First-principles data

When cobalt fluoride (CoF3) [R-3c, no. 167] is calculated with r²SCAN (remark: doubtful: the run may have ended in a false, metastable or unconverged electronic or spin state), the theoretical energy gap is 0.00 eV.